First-principles data

1. the first transition state in the aqueous oxidation of the Ge-Ge bond of GeH(OH)2-GeH3 (a cluster model of germanium) by H2O2, 3 further explicit waters, etchant at 1 mol/L, multistep oxidation; at this point: Ge-O forms and 2 H transfers: ωB97M-V/SMD//B3LYP-D4 Wiberg bond index of the Ge–Ge bond to the leaving group 0.94, intrinsic atomic orbital (IAO) charge on the Ge center 1.01 e, IAO partial charge of the leaving germanium atom 0.26 e, Wiberg bond index (WBI) for the incipient Ge–O bond 0.33
2. transition state in the aqueous oxidation of the Ge-Ge bond of GeH(SiH3)2-GeH3 (a cluster model of SiGe) by H2O2, 3 further explicit waters, etchant at 1 mol/L, one-step oxidation; at this point: 2 Ge-O bonds form, Ge-Ge breaks, O-O breaks and 4 H transfers: ωB97M-V/SMD//B3LYP-D4 (remark: probably too high, as this functional overestimates saddles with a long O-O bond) Wiberg bond index of the Ge–Ge bond to the leaving group 0.64, intrinsic atomic orbital (IAO) charge on the Ge center 0.01 e, IAO partial charge of the leaving germanium atom 0.44 e, Wiberg bond index (WBI) for the incipient Ge–O bond 0.23
3. second transition state in the aqueous oxidation of the Ge-Ge bond of Ge(OH)3-GeH3 (a cluster model of germanium) by peracetic acid, 3 further explicit waters, etchant at 1 mol/L, multistep oxidation; at this point: Ge-O forms, Ge-Ge breaks and O-O breaks: ωB97M-V/SMD//B3LYP-D4 Wiberg bond index of the Ge–Ge bond to the leaving group 0.63, intrinsic atomic orbital (IAO) charge on the Ge center 1.43 e, IAO partial charge of the leaving germanium atom 0.28 e
4. the transition state in the aqueous oxidation of the Ge-Ge bond of GeH(GeH3)(SiH3)-GeH3 (a cluster model of SiGe) by HO2⁻, 3 further explicit waters, etchant at 1 mol/L, one-step oxidation; at this point: 2 Ge-O bonds form, Ge-Ge breaks and O-O breaks: ωB97M-V/SMD//B3LYP-D4 (remark: probably too high, as this functional overestimates saddles with a long O-O bond) Wiberg bond index of the Ge–Ge bond to the leaving group 0.67, intrinsic atomic orbital (IAO) charge on the Ge center 0.01 e, IAO partial charge of the leaving germanium atom 0.47 e, Wiberg bond index (WBI) for the incipient Ge–O bond 0.24